DFT results

monoclinic HoH₂O₂Cl(010) slab (space group P2₁/m), 3.6 Å film by PBEsol => CBM depth below vacuum 5.01 eV
monoclinic TlHCl₂ (space group P2₁/m), nanosheet, 2 layers by HISS+SOC => CBM depth below vacuum 3.44 eV
RbCdIrCl6 (space group P312), (11-20) surface, 13.0 Å film by LDA => CBM depth below vacuum 5.42 eV
orthorhombic CuFe₂S₃(010) slab (space group Pnma), 9.6 Å film by HSE06 (remark: doubtful) => CBM depth below vacuum 5.21 eV
TlInSe, (100) thin film, about 11 Å thick (on the ordered crystal's own axes), with Cs for the outermost Tl by LDA => CBM depth below vacuum 2.14 eV
Bi₅SbS₃Te₆, neutral sulfur vacancy (VS) (site 1 of 3) in a sheet, 30-atom cell by LDA (remark: doubtful: the cells may differ in a second way, such as a distortion that only some of them made, so their differences needn't come from the stated change) => CBM depth below vacuum 4.49 eV
monoclinic Ca₂O₂Cl₃(010) slab (space group C2/m), 8.0 Å film by r2SCAN => CBM depth below vacuum 6.21 eV
triclinic Ca₃SiO₄Br₂(110) slab (space group P1̄), 8.8 Å film by PBEsol+D3 => CBM depth below vacuum 1.99 eV
orthorhombic ordered InP₀.₂₅As₀.₇₅(100) slab (space group Pmn2₁), 10.7 Å film by HISS => CBM depth below vacuum 3.92 eV
orthorhombic Ag₂HgGeSe₂Te₂(110) slab (space group Fmm2), 12.3 Å film by r2SCAN (remark: doubtful: the cells may differ in a second way, such as a distortion that only some of them made, so their differences needn't come from the stated change) => CBM depth below vacuum 4.82 eV
trigonal CdTiTeO₆(112̄0) slab (space group P312), 5.2 Å film by PBEsol => CBM depth below vacuum 5.75 eV
InAl3P4 (space group Cm), (010) surface, 7.9 Å film by LDA => CBM depth below vacuum 3.96 eV
B1 NaCl(001) slab, 11.2 Å film by r2SCAN => CBM depth below vacuum 1.09 eV [experimental value: NaCl (rock salt, Fm-3m): electron affinity = 0.5 eV (single crystal, from lowering of Na work function at Na colloids in NaCl, photoconductivity versus photoemission threshold)]
tetragonal ordered Mg₀.₄Cd₀.₂Zn₀.₄Se(100) slab (space group I4̄m2), 8.2 Å film by r2SCAN => CBM depth below vacuum 3.67 eV
MgCd2O3 (space group Cc), (010) surface, 5.2 Å film by PBEsol => CBM depth below vacuum 4.23 eV
monoclinic NbTeI₃ (space group P2/c), nanosheet, 2 layers by r2SCAN+D3(BJ) => CBM depth below vacuum 4.55 eV